Calculated properties

orthorhombic TcBr3 (Pmmn, orthorhombic), neutral Br-site vacancy (VBr) (site 1 of 4), 32-atom supercell, Br-rich conditions
functional: PET-OMat-S (machine-learned potential)
remark: doubtful: it includes the strain energy of another functional's geometry
formation energy E_f: 2.2 eV